DFT results

* monoclinic SiO2 (110) (space group C2/m): r2SCAN (remark: may be polar) surface formation energy 1.4 J m-2; vs observed: SiO2 (amorphous): mean surface energy 0.27 J/m² (surface enthalpy)
* monoclinic Sr8Bi4O17 (110) (space group Cm): r2SCAN (remark: perhaps lowered by a distortion) surface formation energy 0.8 J m-2
* orthorhombic Zr2Ru5Si3 (001) (space group Cmc2_1): r2SCAN surface formation energy 2.5 J m-2
* tetragonal MgZr2Ag (100) (space group P4/mmm): r2SCAN surface formation energy 1.4 J m-2
* cubic La3GdO (221) (space group Pm-3m): r2SCAN surface formation energy 0.9 J m-2
* Li2AgF4 (space group C2/c), (111) surface: r2SCAN surface formation energy 0.5 J m-2
* C13H7NF4 (space group P-1), (011) surface: r2SCAN+rVV10 surface formation energy 0.1 J m-2
* tetragonal ScNi2Si2 (104) (space group I4/mmm), no spin: r2SCAN surface formation energy 1.8 J m-2
* orthorhombic Mn3Al2B2 (111) (space group Cmmm): r2SCAN surface formation energy 1.8 J m-2
* RbCu2S3 (space group C2/m), (310) surface: r2SCAN (remark: perhaps lowered by a distortion) surface formation energy 0.1 J m-2
* Ca2Pt2Ge (space group Fdd2), (010) surface: r2SCAN surface formation energy 1.1 J m-2
* cubic MgAl2S4 (310) (space group Fd-3m): r2SCAN surface formation energy 0.6 J m-2